First-principles data

[r2SCAN ΔSCF on r2SCAN+rVV10 geometries] pristine ruthenium (0001) substrate, surface Ru atom (bonded to 9 Ru, and to Br of the adsorbate; level with the adsorbate-free surface's top heavy atom; one of 3 alike) beside intact adsorbed SiBr4, coverage 0.99 per nm² (remark: its lab check passed, but had no case like this; at best metastable, as a reacted form is lower): core-level Ru 3d5/2 binding energy (from the Fermi level, calibrated to one measured line) = 279.68 eV, core-level Ru 3d5/2 binding-energy shift (relative to the substrate's own line) = -0.31 eV, initial-state part of the Ru 3d5/2 shift (relative to the substrate's own line) = -0.26 eV, final-state (screening) part of the Ru 3d5/2 shift (relative to the substrate's own line) = -0.05 eV
[DD-RSH-CAM] c-boron nitride, substitutional palladium impurity at the boron site: emission width at 300 K (hole capture at charge -1) = 0.59 eV
[HSE06 hybrid DFT] HfO2 [Pca21], Sc on Hf's site next to Ta on Hf's site, charge -1, spin 1/2, about C1 symmetry, nucleus: Hf with 7 O at 2.03 to 2.26 Å, 3.41 Å from the atom with the most spin (remark: hardly checked against measurements for such a metal; the electron may be partly the host's own; the isotropic part lacks core polarization): principal ¹⁷⁷Hf hyperfine value (smallest in size) = 6.43 MHz, principal ¹⁷⁷Hf hyperfine value (middle in size) = 7.04 MHz, principal ¹⁷⁷Hf hyperfine value (largest in size) = 7.54 MHz
[ωB97M-V//ωB97X-D3(BJ)] gaseous CuBr, name: copper monobromide: adiabatic electron affinity = 1.31 eV
[transition-state theory on HSE06-D3(BJ)//r2SCAN+rVV10 with a CCSD(T) cluster correction] α-cristobalite SiO2(101) with 4.9 single silanols per nm², reaction O-H* + SiI4 → O-SiI3* + HI (first ligand exchange), 1.63 nm² cell (remark: r2SCAN+rVV10 missed its lab check on barriers): log10 of the rate of crossing the barrier in s⁻¹ (from the gas at 1 Torr, per free site, 100 °C) = -6.1, log10 of the rate of crossing the barrier in s⁻¹ (from the gas at 1 Torr, per free site, 200 °C) = -5.0, log10 of the rate of crossing the barrier in s⁻¹ (from the gas at 1 Torr, per free site, 300 °C) = -4.2, log10 of the rate of crossing the barrier in s⁻¹ (from the gas at 1 Torr, per free site, 400 °C) = -3.7, log10 of the rate constant of crossing the barrier in s⁻¹ (from the adsorbed state, 100 °C) = -3.7, log10 of the rate constant of crossing the barrier in s⁻¹ (from the adsorbed state, 200 °C) = -0.4
[PBEsol on HSE06 geometries] C-type yttria, substitutional nickel impurity at the yttrium site, charge -2, spin 1/2, on the Y site with 6 O at a mean 2.28 Å, about C1 symmetry, nucleus: Y with 6 O at 2.21 to 2.35 Å, 3.21 Å from the atom with the most spin (remark: hardly checked against measurements for such a metal; the isotropic part lacks core polarization): isotropic ⁸⁹Y hyperfine coupling a = 1.96 MHz, axial ⁸⁹Y hyperfine coupling b (A∥ = a + 2b) = 0.17 MHz
[PBEsol on rescaled r2SCAN geometries] tantalum phosphide [I4_1md], freestanding (001) thin film (t = 0.57 nm), 4 atomic layers, unlike faces with the top one Ta-terminated, with 9 F atoms/nm² adsorbed in an ordered layer on the top face (remark: this method missed its lab check on elements' work functions): work function (mean of the top and bottom faces) = 5.36 eV
[r2SCAN+rVV10] restructured amorphous Al2O3 surface bearing OH groups following uptake of 0.9 HCl per nm², 1.11 nm² cell (remark: a rebuilt layer, which a real surface needn't reach; one patch of a glass that a learned potential made): shift of the vacuum level from the unmodified surface (against the potential deep in the slab) = 0.17 eV